Computed values

ordered CdSn0.5Si0.5As2 in I-4, Mn_Si center by the study of a defect (r2SCAN+rVV10, along one configuration coordinate) -> full width at half-maximum (FWHM) of the defect-related PL band at 300 K 0.15 eV
yttrium manganese carbide YMn2C2 in P-3m1 by DFT-r2SCAN -> largest site-resolved magnetic moment 2.81 Bohr magnetons, saturation magnetization 0.00 T, abs((N_↑ − N_↓)/(N_↑ + N_↓)) at E_F 0.00 %, E(lowest non-FM order) − E(FM) -79 meV per magnetic atom
K2U2O7 in P21/c by DFT-r2SCAN -> relative volume change on filling with lithium 3.7 %, V_avg for Li intercalation 1.67 V, mean binding energy of lithium atoms in the host's interstices 1.67 eV, inserted Li per f.u. 2, decomposition energy after filling with lithium (negative if stable) 61 meV/atom
intermetallic ScPtIn in P-62m by r2SCAN+rVV10 -> minimum directional plasma frequency 3.12 eV, maximum directional plasma frequency ω_p,max 4.70 eV, unscreened plasma frequency along a 3.12 eV, plasma frequency along the b axis 3.12 eV, plasma frequency ω_p along c 4.70 eV, square root of the Fermi-surface average of v_F² 3.63 10⁵ m/s
lutetium zinc iron oxide LuZnFeO4 in R3m by DFT-HSE06 -> calculated E_g 3.17 eV
AsS in Pbcn by r2SCAN+D4 -> G 15 GPa, Young's modulus 37 GPa
HgCd3S4 in P-43m, Li on Hg's site by the study of a defect (r2SCAN+rVV10, against HSE06's band edges) -> mid-gap defect formation energy in the most favourable chemical-potential limit 0.36 eV
γ-In2Se3 in P61, (11-20) surface by DFT-r2SCAN -> r2SCAN-calculated energy of nondissociative adsorption of H2 -0.07 eV
ordered ZnSnAs0.5P1.5 in C2 by HSE06 with spin-orbit coupling where it matters, averaged at 300 K, over all directions -> HSE06 mean hole effective mass m_h* 0.41 m_0
ZrNiIr in P63/mmc, (11-20) surface, no spin by DFT-r2SCAN -> work function φ 4.26 eV
hafnium nitride Hf7N in R-3, (21-31) facet by DFT-r2SCAN -> surface energy σ 1.92 J m-2
lead telluride PbTe2 in I4/mcm by DFT-r2SCAN -> heat of formation -0.28 eV per atom
O8P2Sr3 in C2/c by DFT-HSE06 -> calculated E_g 6.76 eV
palladium mercury antimonide Pd5HgSb in P4/mmm by r2SCAN+rVV10 -> heat of formation -0.33 eV per atom
Tl2SeS in Fmmm, (001) surface by r2SCAN+rVV10 -> surface energy σ 0.31 J m-2
intermetallic NiIr7 in Fm-3m by DFT-r2SCAN -> G 209 GPa, Young's modulus 524 GPa